We ran r²SCAN ΔSCF on r²SCAN+rVV10 geometries on a surface Ti atom (bonded to 6 Si, and to O of the adsorbate; level with the adsorbate-free surface's top heavy atom) beside reacted N2O (split into N2 (on Ti) and O (on Si and Ti)) on bare C54-TiSi2(001) (coverage 0.64 per nm²) (remark: its lab check passed, but had no case like this; the thin slab distorts; the surface is metastable, as it has a lower form; its calibration, in a metal, may not carry over; other products may be lower) and found that its core-level Ti 2p3/2 binding energy (from the Fermi level, calibrated to one measured line) is 454.13 eV.

We ran r²SCAN ΔSCF on r²SCAN+rVV10 geometries on a surface Ti atom (bonded to 5 N, and to C of the adsorbate; 0.1 Å below the adsorbate-free surface's top heavy atom) beside intact adsorbed AlMe2Cl on clean (100) surface of TiN (coverage 0.86 per nm²) (remark: its lab check passed, but had no case like this; its calibration, in a metal, may not carry over) and found that its core-level Ti 2p3/2 binding energy (from the Fermi level, calibrated to one measured line) is 454.78 eV.

We ran PBEsol ΔSCF on r²SCAN geometries on a Ti atom (bonded to 5 N at 2.05 to 2.15 Å and 1 O at 2.16 Å; bonded to the added O; in the electrode's outer plane) at interstitial O (2.1 Å into the monoclinic HfO2(010) from the electrode's outer plane) in a stack of monoclinic HfO2(010) slab contacted on both sides by TiN(001) (remark: atoms' shifts narrowly missed their lab check; one small model of the interface; the stack has a lower, rebuilt form; includes a wider rearrangement of the stack; atoms move off their sites) and found that its core-level Ti 2p3/2 binding energy (from the Fermi level, calibrated to one measured line) is 455.60 eV, its core-level Ti 2p binding-energy shift (relative to the mean line inside the electrode without the defect) is 0.08 eV, its initial-state part of the Ti 2p shift (relative to the mean line inside the electrode without the defect) is 0.09 eV and its final-state (screening) part of the Ti 2p shift (relative to the mean line inside the electrode without the defect) is -0.01 eV.